We ran r2SCAN + Landauer transport on N solute at the Σ9 (114)[1-10] STGB in bcc W (interstitial, 2.35 solute atoms per nm²) (remark: this method missed its lab check on pure metals' clean boundaries; the functionals differ widely on the added resistance; may not be converged) and found that its increase in resistance-area product over the clean boundary is 0.14 fΩ m², its area-normalized resistance is 1.47 fΩ m², its average reflection probability R is 56.1 % and its Landauer conductance per unit area is 0.3822 ×10¹⁵ S/m². When Ga on Ge's site next to interstitial O in diamond-cubic Ge in Fd-3m (at the measured lattice, charge -1, atom: O with 2 Ge at 1.79 to 1.81 Å, part of the defect) is calculated with r2SCAN ΔSCF (remark: such values missed their lab check; one k-point can split like atoms by about 0.3 eV), the O 1s core-level binding energy shift relative to interstitial O in charge state 0 is -0.31 eV, the initial-state component of the O 1s XPS chemical shift, referenced to the oxygen interstitial in the 0 charge state is -0.26 eV and the core-hole screening contribution to the O 1s binding-energy shift with respect to the oxygen interstitial with charge 0 is -0.05 eV. When perovskite BaZrO3 with 1 substitutional Sc_Zr and 1 interstitial H in 8 formula units (lowest arrangement found, stress-free, space group Pm, pseudocubic axes a ≤ b ≤ c) is calculated with PBEsol on r2SCAN+rVV10 geometries (remark: not checked against measurements), the site-averaged aa component of the Ba Born effective charge tensor is 2.73 e, the ⟨Z*_bb⟩ of Ba is 2.76 e, the mean Born effective charge Z*_cc of Ba is 2.75 e, the site-averaged aa component of the Zr Born effective charge tensor is 6.05 e, the ⟨Z*_bb⟩ of Zr is 5.89 e and the mean Born effective charge Z*_cc of Zr is 6.05 e. We ran rev-vdW-DF2//r2SCAN+rVV10 on trifluoroacetylacetone (enol) adsorbed on bare monoclinic HfO2(-111) (coverage 0.76 per nm², reacted: split into C5H4O2F3 (on Hf) and H (on O), 1 O-H bond opened) (remark: not checked against measurements; other products may be lower) and found that its energy of reactive adsorption from the gas phase, negative for exothermic adsorption is -2.54 eV. When monoclinic (P21/c) Hf0.5Zr0.5O2 where Al and Ti occupy 6.25% and 3.12% of the cation sites and compensating vacancies occupy 1.56% of the O sites (stress-free, one quasi-random Zr15Hf14Al2TiO63 cell) is calculated with HSE06 on r2SCAN+rVV10 geometries (remark: not checked against measurements), the ΔE relative to the polar Pca2_1 phase is -58.8 meV per formula unit. When a substrate-free layer, 1.16 nm thick, parallel to the (111) plane of TiAl in P4/mmm (indices of the four-atom cell, 5 atomic layers) is calculated with PBEsol on rescaled r2SCAN geometries, the electronic density of states at the Fermi energy, N(E_F) is 1.06 states/(eV atom). We ran rev-vdW-DF2//r2SCAN+rVV10 on the reaction CBr4(g) → CBr3* + Br* (dissociative adsorption; CBr3 goes to the P atom and Br to the Ga atom) at the two atoms of one dimer (bare Ga and bare P) on mixed-dimer (2×4) reconstruction of clean GaP(001) (2.36 nm² cell) (remark: not checked against measurements) and found that its pre-reaction adsorption energy, negative when bound is -0.69 eV and its E(product) − E(separated reactants) is -2.48 eV. We ran r2SCAN+rVV10//rev-vdW-DF2 on the reaction Sc(Cp)* → Sc(cyclo[CCHCHCHCH])* + H* on Al/Sc-terminated Al3Sc(111) precovered with 6.9 Sc per nm² (1.16 nm² cell) (remark: this method puts whole depositions too far uphill; may include the slab's own magnetism; the program warned about an electronic state) and found that its ΔE_r (each adsorbed species calculated separately) is -0.92 eV. We ran r2SCAN-D4/SMD//B3LYP-D4 on the reaction of Si(NHSiH3)2(NH2)-NHSiH3 (cluster model of silicon nitride) with HO2⁻ in water that cleaves the Si-N bond of the cluster while leaving the O-O bond of HO2⁻ intact (3 further explicit waters, etchant at 1 mol/L, associative path) (remark: this method missed its lab check) and found that its G_rel of the reactant complex (RC) at 25 °C, with the infinitely separated reactants set to zero is -0.3 kJ/mol, its ΔG‡(TS1) vs. separated reactants (Si–O formation, 25 °C) is 36.0 kJ/mol, its Gibbs free energy of the first intermediate (adduct) relative to the separated reactants at 25 °C is 20.8 kJ/mol, its Gibbs energy ΔG of transition state 2 (transfer of hydrogen) relative to the infinitely separated reactants at 25 °C is 36.1 kJ/mol, its free energy of intermediate 2 (an adduct) with respect to the isolated reactants at 25 °C is 37.7 kJ/mol and its ΔG(TS3, Si–N cleavage) vs. separated reactants at 25 °C is 43.7 kJ/mol. When tetragonal Hf0.5Zr0.5O2 in P42/nmc with Gd at 6.25% and Si at 3.12% of the cation sites and O vacancies at 1.56% of the O sites for charge neutrality (stress-free, one quasi-random Zr15Hf14Gd2SiO63 cell) is calculated with r2SCAN (remark: the same calculation in r2SCAN+rVV10 missed its lab check; the tetragonal cell is distorted, and is tetragonal only on average), the mean static k value at fixed strain is 29.6, the smallest eigenvalue of the static ε_r tensor at zero strain change is 20.6, the intermediate principal component of the static permittivity tensor (clamped) is 29.8 and the greatest principal value of the static relative permittivity tensor at zero strain change is 38.3. When an O atom (bonded to 3 In and 1 Ga; 2.94 Å from the defect) at an O vacancy holding one H (charge -1; as H on metal; the missing O was bonded to 2 In and 2 Zn; nearest metals Zn at 1.9 Å, In at 2.2 Å, In at 2.3 Å, Zn at 2.3 Å and Zn at 3.0 Å) in amorphous In-Ga-Zn-O (In:Ga:Zn = 3:1:1) is calculated with LAK on r2SCAN geometries (remark: such values missed their lab check; a learned potential made the glass; it may ionize in a larger cell; metals trap two of the electrons, and in HSE06 such forms are almost never as stable as charge +1), the ¹⁷O quadrupole coupling constant (C_Q) is -1.18 MHz. When a near-interface Si vacancy, HfO2/SiO2 on (001) Si0.75Ge0.25 strained to the Si lattice (4.5 Å into the Si0.75Ge0.25 from interface 4, the lower (001) face of Si0.75Ge0.25 against SiO2, at a site bonded to 1 Ge + 3 Si) is calculated with HSE06 (remark: one site in one model; this method missed its lab check), the isotropic Si-29 hyperfine coupling constant of the atom with the largest spin density, charge state +1 is -290.5 MHz. We ran RPBE on r2SCAN geometries on one impact of a neutral 50 eV Ar atom on Si(111):H (one H per top Si atom) after exchange of 7.8 H per nm² for F (incident along the normal, aimed at a point 0.1 Å from the highest Si atom, on a line that passes 0.10 Å from F 1.6 Å above the top and 0.10 Å from Si at the top, slab at 0 K, at the moment of the greatest force on the projectile) (remark: not checked against measurements; one trajectory, not a mean) and found that its potential energy referenced to the undisturbed surface and a distant projectile is 23.55 eV. When Mn on Ga's site in β-Ga2O3 in C2/m (octahedral Ga site, neutral, 4 unpaired electrons) is calculated with PBEsol, the d(Mn–O) for the 5th nearest O atom is 2.07 Å, the Mn–O stretching force constant for the 5th nearest O atom is 3.3 eV/Å², the d(Mn–O) for the 6th nearest O atom is 2.22 Å and the Mn–O stretching force constant for the 6th nearest O atom is 0.8 eV/Å². When a C_As-Li_i pair in zinc-blende GaAs (charge 0, C3v symmetry, local vibrational mode: the highest of 4, mainly a stretch of Ga-C) is calculated with PBEsol at r2SCAN's lattice, the harmonic wavenumber for a supercell of 64 lattice sites with single-k-point sampling is 519 cm-1. When the gas-phase dissociation CrO2(OH)(OiPr) → CrO2(OiPr) + OH is calculated with PBE0-D3(BJ)//ωB97X-D3(BJ) (remark: not checked against measurements; the double hybrid and the other functionals disagree), the BDE at 0 K is 3.31 eV. When TiO2 in I41/amd (anatase structure, in tension along [001], other stresses relaxed) is calculated with r2SCAN, the true stress at 15% tensile strain is 15.1 GPa. We ran HSE06 on r2SCAN geometries on an O atom (of a hydroxyl; neighbours Zn at 1.99 Å (which has 4 O), Zn at 2.00 Å (4 O), Zn at 2.15 Å (4 O); H at 0.987 Å; 0.99 Å from the defect) at interstitial H (charge +1; as a hydroxyl; nearest metals Zn at 2.3 Å, Zn at 2.5 Å, Zn at 2.5 Å, In at 2.6 Å and Zn at 2.7 Å) in a-In-Zn-O (cation ratio In:Zn = 1:2) (remark: such values missed their lab check; a learned potential made the glass; the sign means little, as η is near 1) and found that its ¹⁷O quadrupole coupling constant (C_Q) is 4.54 MHz and its electric-field-gradient (EFG) asymmetry η is 0.99. When the gas-phase protolysis WCl2F4 + HCl → WCl3F3 + HF is calculated with r2SCAN-D4//ωB97X-D3(BJ) (remark: the same calculation in ωB97M-V missed its lab check on activation energies), the activation enthalpy at 298 K relative to the separated reactants on the singlet surface is 87.1 kJ/mol. We ran LAK on r2SCAN geometries on a Ga atom (bonded to 5 O; 3.82 Å from the defect) at an O vacancy with one H 3.7 Å away (charge -1; as H on metal; the missing O was bonded to 1 In and 2 Ga; the metals nearest to the vacant site are In at 1.5 Å, In at 2.0 Å, In at 2.4 Å, In at 3.3 Å and Ga at 3.3 Å) in a-In-Ga-O (cation ratio In:Ga = 1:1) (remark: such values missed their lab check; a learned potential made the glass; it may ionize in a larger cell; metals trap two of the electrons, and in HSE06 such forms are almost never as stable as charge +1) and found that its ⁷¹Ga QCC (C_Q) is -9.9 MHz. We ran r2SCAN+rVV10//rev-vdW-DF2 on the EtCpH-forming step cyclo[C(CH2CH3)CH2CH2CHCH]* → EtCpH* + H* on Rh (100) (EtCpH: 1-ethylcyclopentadiene) (remark: not checked against measurements) and found that its ΔE_r (each adsorbed species calculated separately) is -0.53 eV. When As on Ga's site with added H near the interface of Al2O3 on cation-terminated In0.5Ga0.5As(001) (0.6 Å into the In0.5Ga0.5As from interface 1, the upper cation-terminated (001) face of In0.5Ga0.5As against Al2O3) is calculated with HSE06 (remark: one site in one model; the passivant doesn't stay bonded at the defect; includes a wider rearrangement of the stack; not checked against measurements), the passivation energy referenced to molecular H2 (negative = exothermic, E_F at mid-gap of In0.5Ga0.5As) is -0.16 eV. We ran r2SCAN on HSE06 geometries on Al on Hf's site next to Ti on Hf's site in HfZrO4 in Pc (polar orthorhombic phase, Hf and Zr in alternate (001) planes, charge -2, spin 1/2, about C1 symmetry, nucleus: Hf with 7 O at 2.01 to 2.32 Å, 3.77 Å from the atom with the most spin) (remark: hardly checked against measurements for such a metal; the isotropic part lacks core polarization) and found that its isotropic hyperfine coupling constant of ¹⁷⁷Hf is 1.53 MHz and its ¹⁷⁷Hf anisotropic hyperfine parameter b (A∥ = a + 2b) is 0.23 MHz. When the point defect C_Mg in Mg3CdTe4 in P-43m (an ordered alloy, with the pure elements as reservoirs) is calculated with HSE06 (remark: not checked against measurements), the defect formation energy ΔH_D,q (q = -2, E_F = E_V) is 11.80 eV and the defect formation energy ΔH_D,q (q = -3, E_F = E_V) is 14.54 eV.